Calculated properties

[DD-r2SCAN] zinc-blende ZnS, (H_i–Na_Zn) defect complex, minimum-energy configuration at every charge state (remark: the pair may not be bound; not checked against measurements): relaxation volume (charge -2, Fermi level at the valence band top) = 16.1 Å³, relaxation volume (charge -2, Fermi level at the conduction band bottom) = -3.7 Å³, slope of the formation energy with tensile biaxial strain in the (001) plane (charge -2, Fermi level at the valence band top, minimum over orientations) = -65 meV/%, slope of the formation energy with tensile biaxial strain in the (001) plane (charge -2, Fermi level at the valence band top, maximum over orientations) = -63 meV/%, slope of the formation energy with tensile strain under uniaxial stress along [110] (charge -2, Fermi level at the valence band top, minimum over orientations) = -40 meV/%, slope of the formation energy with tensile strain under uniaxial stress along [110] (charge -2, Fermi level at the valence band top, maximum over orientations) = -26 meV/%
[PBE0-D3(BJ)/SMD//B3LYP-D4] rupture of the silicon–oxygen bond of the low-k organosilicate model compound Si(CH3)(OH)2-OSi(OH)3 by the combined action of H3PO4 and H3O⁺ in an aqueous medium, associative route in 1 M pre-associated etchant with 3 extra explicit solvent waters (remark: this method missed its lab check): Gibbs energy barrier at 25 °C (largest rise from the reactants or any minimum reached first) = 81.7 kJ/mol, log10 of the Eyring rate per bond in s⁻¹ (25 °C, 1 mol/L of preassociated etchant) = -1.5
[LAK on r2SCAN geometries] amorphous Ga-Zn oxide (Ga:Zn = 2:1), Ga atom (neighbours O at 1.83, 1.84, 1.91, 1.92 and 2.32 Å; nearest metal Zn at 3.08 Å; 4.8 Å from the defect) at an O vacancy holding one H (charge 0; as H on metal; the missing O was bonded to 2 Ga and 2 Zn; nearest metals Zn at 1.9 Å, Ga at 2.0 Å, Zn at 2.4 Å, Ga at 2.4 Å and Zn at 3.4 Å) (remark: not checked against measurements; a learned potential made the glass; it may ionize in a larger cell; the isotropic part lacks core polarization; this form is never the stable one in HSE06): isotropic ⁶⁹Ga hyperfine coupling = 125 MHz, principal ⁶⁹Ga hyperfine value (smallest in size) = 121 MHz, principal ⁶⁹Ga hyperfine value (middle in size) = 121 MHz, principal ⁶⁹Ga hyperfine value (largest in size) = 132 MHz
[HSE06 on r2SCAN geometries] amorphous InGaZnO_x (In/Ga/Zn molar ratio 3/2/1), In atom (bonded to 5 O; to 6 O without the defect; 2.94 Å from the defect) at interstitial H (charge -1; as a hydroxyl; nearest metals Ga at 2.3 Å, In at 2.5 Å, Ga at 2.5 Å, In at 2.6 Å and In at 2.9 Å) (remark: such values missed their lab check, which had only other elements; a learned potential made the glass; metals trap two of the electrons, and in HSE06 such forms are almost never as stable as charge +1; includes a lasting rearrangement of the glass): quadrupole coupling C_Q of ¹¹⁵In = -222 MHz
[r2SCAN on r2SCAN+rVV10 geometries] amorphous InGaZnO4 surface at a coverage of 6.9 OH per nm², N atom (in C8H19N2Ta; bonded to 2 C and Ta) of the adsorbed product of the step O-H* + O-Ta(NtBu)(NEt2)2* → (O)2Ta(NtBu)(NEt2)* + HNEt2 (earlier: Ta(NtBu)(NEt2)3 binds at O-H and loses NEt2 as HNEt2), adsorbed at a surface density of 0.86 × 10¹⁴ per cm² (remark: one small patch, and a learned potential made the glass; the surface is metastable, as it has a lower form; the product may have lower forms): Bader charge of N (ground state) = -1.26 e, Bader charge of N (with the core hole, counting its charge) = -1.17 e, adsorbate's gain of Bader electrons with the core hole (which overstates the charge transfer) = 0.20
[HISS] rutile SnO2 (space group P42/mnm), Sc on Sn's site, net spin 1 μB at charge 0 and 0 μB at charge -1 (remark: this method missed its lab check): transition level above valence band (0/-1) = 1.23 eV, transition level below conduction band (0/-1) = 2.82 eV
[HSE06] magnesium aluminium oxide spinel (space group #227), Sb_Mg center (remark: the host's gap may be too narrow): transition level above valence band (+3/+2) = 2.38 eV, transition level below conduction band (+3/+2) = 4.81 eV, transition level above valence band (+2/+1) = 2.76 eV, transition level below conduction band (+2/+1) = 4.42 eV, transition level above valence band (+1/0) = 5.40 eV, transition level below conduction band (+1/0) = 1.78 eV
[HSE06 on r2SCAN+rVV10 geometries] (Mg, Ta)-codoped t-Hf0.5Zr0.5O2 (P42/nmc) with dopants on 3.12% and 6.25% of cation sites, respectively, 0 GPa, Zr15Hf14Ta2MgO64 quasirandom supercell, single configuration (remark: the same calculation in r2SCAN+rVV10 missed its lab check; the tetragonal cell is distorted, and is tetragonal only on average): energy relative to the polar Pca21 phase = 44.8 meV per formula unit
[PBEsol ΔSCF on r2SCAN+rVV10 geometries] α-cristobalite SiO2(101) with 4.9 single silanols per nm², C atom (in C3H8O3V; bonded to H, O and 2 C) of the adsorbed product of the step O-VO(OiPr)2* + H2O → O-VO(OH)(OiPr)* + iPrOH (earlier: VO(OiPr)3 binds at O-H and loses OiPr as iPrOH), coverage 0.61 per nm² (remark: its lab check passed, but had no case like this; the product may have lower forms): core-level C 1s binding energy (from the vacuum level of the adsorbate-free surface, calibrated to one measured line) = 292.17 eV
[rev-vdW-DF2] dissociation of adsorbed CH3CH2CH2C into adsorbed CH3CH2CHC and H on Mo/Si-terminated tetragonal MoSi2(110) (remark: this method missed its lab check): activation barrier from the adsorbed reactant = 0.64 eV
[harmonic transition-state theory on rev-vdW-DF2] the reaction Ru(tmm)(CO)3* → Ru(tmm)(CO)2* + CO* on Ru(10-15) precovered with 2.4 tmm per nm², 1.69 nm² cell, tmm: trimethylenemethane (remark: this method missed its lab check on clean surfaces' barriers; may be too fast, as any rise to the separated fragments isn't counted): log10 of the reaction probability per collision from the gas (300 °C, if the layer doesn't block it) = 0.0
[CCSD(T)//ωB97X-D3(BJ)] gaseous Ge(OEt)2, name: diethoxogermanium (remark: not checked against measurements): vertical ionization energy = 9.64 eV, adiabatic ionization energy (the cation is rearranged) = 8.72 eV, adiabatic electron affinity = 0.24 eV, anion vertical detachment energy = 0.81 eV